Calculated properties

GGA-PBEsol run on NaBaZnBi in F-43m finished: lowest Γ-point phonon frequency excluding acoustic modes (imaginary reported as negative) = 59.63 cm⁻¹